BiNaK2 (P6_3/mmc), V_K^{×} center, 32-atom simulation cell
functional: DFT (r2SCAN)
average outward displacement of the defect's nearest neighbors: -0.151 Å
maximum host-atom displacement: 0.521 Å